DFT results

LAK on r2SCAN geometries gives an In atom (bonded to 5 O and 1 H; to 6 O without the defect; 1.95 Å from the defect) at an O vacancy holding one H (charge +1; as H on metal; the missing O was bonded to 2 In and 1 Ga; nearest metals In at 2.1 Å, In at 2.2 Å, Ga at 2.9 Å, Zn at 3.8 Å and Zn at 4.1 Å) in low-density non-crystalline InGaZnO4 (mass density 5.53 g/cm³) (remark: such values missed their lab check, which had only other elements; a learned potential made the glass) a C_Q(¹¹⁵In) of 239 MHz.